DFT results

- Au2Y (I4/mmm): DFT (r2SCAN) density 12.81 g/cc, E_compound − E_competing phases -68 meV atom⁻¹, cohesive energy per atom 4.57 eV atom⁻¹, total DOS at the Fermi energy 0.35 per eV per atom
- CsCuNpSe2S (Cmcm): DFT (r2SCAN) density 6.11 g/cc, E_compound − E_competing phases -2 meV atom⁻¹, cohesive energy per atom 4.30 eV atom⁻¹
- Zr15N16 (P-1): DFT (r2SCAN) density 6.91 g/cc, E_compound − E_competing phases 10 meV atom⁻¹, cohesive energy per atom 7.14 eV atom⁻¹, total DOS at the Fermi energy 0.29 per eV per atom
- B2Ta2Tc (Cmmm): DFT (r2SCAN) density 13.51 g/cc, E_compound − E_competing phases -26 meV atom⁻¹, cohesive energy per atom 7.67 eV atom⁻¹, total DOS at the Fermi energy 0.29 per eV per atom
- NiPt7 (Fm-3m): DFT (r2SCAN) density 19.90 g/cc, cohesive energy per atom 5.60 eV atom⁻¹
- HfRu2Ti (Fm-3m): DFT (r2SCAN) density 11.35 g/cc, E_compound − E_competing phases 35 meV atom⁻¹, cohesive energy per atom 6.73 eV atom⁻¹, total DOS at the Fermi energy 0.16 per eV per atom
- FeHfP (Pnma): DFT (r2SCAN) density 10.80 g/cc, E_compound − E_competing phases 34 meV atom⁻¹, cohesive energy per atom 5.78 eV atom⁻¹, total DOS at the Fermi energy 0.43 per eV per atom
- MoNiO9V2 (C2/m): r2SCAN+U+rVV10 density 4.46 g/cc, E_compound − E_competing phases 40 meV atom⁻¹